DFT results

Q: What does LDA give for tetragonal Ru2Al3 in I4/mmm, no. 139?
A: The density of states within about 0.4 eV of the Fermi level is 0.330 states/eV per atom.

Task: estimate the optPBE-vdW result for a neutral Mn vacancy in TaNbMoMn in F-43m (32-atom cell).
Answer: density of states within about 0.4 eV of the Fermi level 0.785 states/eV per atom

Q: What does OFR2 give for the point defect In_Si in orthorhombic Sc7Si2Te2 in Imm2, no. 44 (1 in every 6 substituted)?
A: The density of states within about 0.4 eV of the Fermi level is 0.976 states/eV per atom.

Task: estimate the mTASK result for monoclinic Au4Ag7Sb in C2/m, no. 12.
Answer: density of states within about 0.4 eV of the Fermi level 0.226 states/eV per atom

Q: What does vdW-DF2 give for tetragonal SrRh4P3 in P4/mmm, no. 123?
A: The density of states within about 0.4 eV of the Fermi level is 0.395 states/eV per atom.

Q: What does r²SCAN give for Cu substituting for Mn in YMnCrSi2 in I-4m2 (1 in 5)?
A: The density of states within about 0.4 eV of the Fermi level is 0.395 states/eV per atom, the spin polarisation near the Fermi level is -6.93 %, the net spin moment of the cell is 2.815 μB and the largest spin moment on one atom is 3.427 μB.

Q: What does HSE give for the point defect Cl_O in copper aluminate spinel (1 in every 16 substituted)?
A: The density of states within about 0.4 eV of the Fermi level is 0.000 states/eV per atom, the net spin moment of the cell is 3 μB and the largest spin moment on one atom is 0.801 μB.

Q: What does GGA-PBEsol give for the point defect Re_Pt in Cu3Au-type VPt3 (1 in every 24 substituted)?
A: The density of states within about 0.4 eV of the Fermi level is 1.013 states/eV per atom, the spin polarisation near the Fermi level is 57.28 %, the net spin moment of the cell is 8.968 μB and the largest spin moment on one atom is 1.400 μB.

Q: What does rVV10 give for orthorhombic VMo2TaS8 in Imm2, no. 44?
A: The density of states within about 0.4 eV of the Fermi level is 0.260 states/eV per atom, the spin polarisation near the Fermi level is -22.41 % and the largest spin moment on one atom is 0.994 μB.

Task: estimate the HSE result for the point defect In_Mg (site 2 of 2) in rhombohedral SrMg2Pt in R3m, no. 160 (x_In = 12.5%).
Answer: density of states within about 0.4 eV of the Fermi level 0.446 states/eV per atom

Task: estimate the GGA-PBEsol result for the neutral point defect H_i in monoclinic ZrTi2MoN2 in P2/m, no. 10 (24 atoms per supercell).
Answer: density of states within about 0.4 eV of the Fermi level 0.466 states/eV per atom

Task: estimate the TM result for tetragonal Ti2AgAu3Ga2 in P4mm, no. 99.
Answer: density of states within about 0.4 eV of the Fermi level 0.612 states/eV per atom, spin polarisation near the Fermi level 6.50 % and largest spin moment on one atom 0.681 μB

Q: What does HISS give for orthorhombic TaPd2 in Immm, no. 71?
A: The density of states within about 0.4 eV of the Fermi level is 0.440 states/eV per atom.

Q: What does r²SCAN give for the point defect In_Pd (next to 6 Pd and 8 Sc) in tetragonal Sc4RhPd3 in P4/mmm, no. 123 (1 in every 12 substituted)?
A: The density of states within about 0.4 eV of the Fermi level is 0.629 states/eV per atom.

Q: What does r²SCAN give for the neutral point defect Vac_Ti (site 1 of 4) in monoclinic Ti5Nb3C4 in Cm, no. 8 (24 atoms per supercell)?
A: The density of states within about 0.4 eV of the Fermi level is 0.568 states/eV per atom.

Task: estimate the LDA result for Ti substituting for Hf in Ca3HfPd4 in P4/mmm (1 in 4).
Answer: density of states within about 0.4 eV of the Fermi level 0.536 states/eV per atom

Q: What does BEEF-vdW give for a neutral Sn vacancy in ZrPdSn in P63/mmc (36-atom cell)?
A: The density of states within about 0.4 eV of the Fermi level is 0.551 states/eV per atom.

Q: What does r²SCAN give for Nb2F5 in Im-3m (remark: doubtful: the average over energy may be far from the value at the Fermi level itself, and can even change the other way)?
A: The density of states within about 0.4 eV of the Fermi level is 0.134 states/eV per atom.

Q: What does WC give for the point defect Cd_Ge in beta-molybdenum digermanide in I4/mmm, no. 139 (x_Cd = 25%)?
A: The density of states within about 0.4 eV of the Fermi level is 0.571 states/eV per atom.

Task: estimate the MS-B86bl result for monoclinic PdCuIn2Sn4 in P2/m, no. 10.
Answer: density of states within about 0.4 eV of the Fermi level 0.450 states/eV per atom

Q: What does rev-vdW-DF2 give for TaW3S2Se6 in P-6m2?
A: The density of states within about 0.4 eV of the Fermi level is 0.180 states/eV per atom.

Q: What does OFR2 give for the point defect Br_Se in cubic La3Se4 in I-43d, no. 220 (1 in every 16 substituted)?
A: The density of states within about 0.4 eV of the Fermi level is 0.726 states/eV per atom.

Q: What does HSE give for the point defect As_Ge (site 1 of 3) in tetragonal Ba2Mg3AlGe4 in P-4m2, no. 115 (x_As = 25%)?
A: The density of states within about 0.4 eV of the Fermi level is 0.188 states/eV per atom.

Q: What does SCAN give for trigonal RuPt2O6 in P-31m, no. 162?
A: The density of states within about 0.4 eV of the Fermi level is 0.297 states/eV per atom, the spin polarisation near the Fermi level is -90.21 % and the largest spin moment on one atom is 1.393 μB.

Q: What does r²SCAN give for tetragonal ScRh2NiB in P4/mmm, no. 123?
A: The density of states within about 0.4 eV of the Fermi level is 0.150 states/eV per atom.

Q: What does HSE give for the point defect P_O (site 2 of 2) in six-layer hexagonal barium ruthenate (1 in every 18 substituted)?
A: The density of states within about 0.4 eV of the Fermi level is 0.335 states/eV per atom.

Q: What does HSE06+D3(BJ) give for trigonal Ta12S23Br in P31m, no. 157?
A: The density of states within about 0.4 eV of the Fermi level is 0.455 states/eV per atom.

Task: estimate the r²SCAN+rVV10 result for WMoS2Te2 in P21/m.
Answer: density of states within about 0.4 eV of the Fermi level 0.288 states/eV per atom

Task: estimate the GGA-PBEsol result for the neutral point defect Vac_Cr in monoclinic NbWCrN3 in Cm, no. 8 (24 atoms per supercell).
Answer: density of states within about 0.4 eV of the Fermi level 0.333 states/eV per atom, spin polarisation near the Fermi level 28.80 %, net spin moment of the cell 2.176 μB and largest spin moment on one atom 2.311 μB

Q: What does HSE give for cubic IrCo7 in Fm-3m, no. 225?
A: The density of states within about 0.4 eV of the Fermi level is 0.244 states/eV per atom, the spin polarisation near the Fermi level is -38.19 % and the largest spin moment on one atom is 2.091 μB.

Task: estimate the LDA result for the point defect Cd_Sb in hexagonal Ti2PSb in P6_3/mmc, no. 194 (x_Cd = 12.5%).
Answer: density of states within about 0.4 eV of the Fermi level 0.533 states/eV per atom

Q: What does GGA-PBEsol give for Bi substituting for Ti (site 1 of 3) in Ti3NbAl2N2 in P3m1 (1 in 12)?
A: The density of states within about 0.4 eV of the Fermi level is 0.436 states/eV per atom.